DFT results

Calculations on the (101) surface of RhO2 (P42/mnm) (ending in O over Rh) with DFT (r2SCAN) yield a sphere-integrated magnetic moment of the topmost rhodium atoms of 0.10 μB.
Calculations on V2P5O16 (010) (P2/c) (terminated by 2 O, with 2 O beneath) with DFT (r2SCAN) yield a sphere-integrated magnetic moment of the topmost vanadium atoms of 1.23 μB.